Calculated properties

crystal  case  functional  remark  result
CuAu-type In$_{0.5}$Ga$_{0.5}$As  Nb$_{\mathrm{Ga}}$ defect, spin-polarized, total moment 1 μB at charge state +1 and 2 μB at charge state 0  DFT-r2SCAN  such barriers missed their lab check, and real ones can be far lower  classical electron-capture energy barrier from the crossing of the configuration-coordinate curves, initial charge +1 0.02 eV; Marcus barrier for conduction-band electron capture by the +1 charge state 0.02 eV; classical thermal barrier for hole capture from the 1D configuration-coordinate model, starting charge state 0 0.09 eV; Marcus activation energy for hole capture by the defect in charge state 0 0.09 eV
CH$_3$I(ads) → CH$_3$(ads) + I(ads) on ε-TaN(10$\bar{1}$1) (N termination)  -  rev-vdW-DF2  this method missed its lab check  forward barrier E$_a$,fwd, referenced to the adsorbed reactant 0.47 eV; E$_a$,app (from the gas-phase reactant) -1.03 eV